{"compound": "Nb1 Sb1 Te4", "space_group": "No. 187", "system": "-1.2% uniaxial strain along [1-100]", "method": "PBE+D3(BJ)", "average volume per atom [Å^3/atom]": 27.5}
{"compound": "Bi2 Sb4 Se6 Te3", "system": "2D slab, +2.4% biaxial strain in its plane", "method": "DFT-PBE", "ionization potential (IP) [eV]": 5.69}
{"compound": "Bi2 S3", "space_group": "No. 166", "system": "+1.5% biaxial strain in the (0001) plane, other dimensions held", "method": "rev-vdW-DF2", "remark": "without LO-TO splitting", "highest phonon wavenumber at q = 0 (without LO–TO splitting) [1/cm]": 247}
{"compound": "Cd1 Co3 Mg2 O6", "space_group": "No. 156", "method": "DFT-PBE", "DOS within ~0.4 eV of EF [states/eV per atom]": 0.679, "spin polarisation in the vicinity of the Fermi level [%]": -91.00, "largest on-site spin moment [μ_B]": 2.598}
{"compound": "Fe3 Mn1 Ni4", "space_group": "No. 10", "system": "+1.5% biaxial strain in the (001) plane", "method": "LAK", "magnetic moment [Bohr magnetons per atom]": 1.84}
{"compound": "Co9 Nb1 Ta2", "space_group": "No. 123", "system": "at 5 GPa", "method": "DFT-PBE", "a [Å]": 3.608, "cell length c [Å]": 10.82, "mass per unit volume [g cm⁻³]": 11.61, "average nearest-neighbour interatomic distance [Å]": 2.550, "minimum first-shell coordination distance d_min of Nb [Å]": 2.549, "maximum first-shell bond length around niobium [Å]": 2.551}
{"compound": "Hf1 O6 Pb2 Ti1", "space_group": "No. 99", "system": "started as Cm", "method": "DFT-PBE", "εs": 106.7}
{"compound": "O2 Pb1 Sn1", "system": "2D slab, +1% biaxial strain in its plane", "method": "DFT-PBE", "remark": "doubtful", "CBM depth below vacuum [eV]": 3.18}
{"compound": "Pt1 Ru1", "space_group": "No. 187", "system": "+3% biaxial strain in the (11-20) plane", "method": "DFT-PBEsol", "calculated E_gap [eV]": 0.00}
{"compound": "Al1 As1 Co2 La2", "space_group": "No. 99", "system": "+0.5% biaxial strain in the (001) plane", "method": "DFT-PBEsol", "DOS within ~0.2 eV of EF [states/eV per atom]": 0.677, "spin polarisation in the vicinity of the Fermi level [%]": 16.69, "largest on-site spin moment [μ_B]": 0.622}
{"compound": "Ag1 Al1 Mn1 Ni1", "space_group": "No. 99", "method": "LAK", "magnetic moment [Bohr magnetons per atom]": 0.86}
{"compound": "Mo3 Se8 V1", "space_group": "No. 25", "system": "+3% shear strain between [001] and [010]", "method": "r²SCAN+D3(BJ)", "DOS within ~0.4 eV of EF [states/eV per atom]": 0.266, "ΔE vs. the undeformed cell [meV per atom]": 0.842, "shear stress τ [GPa]": 0.417}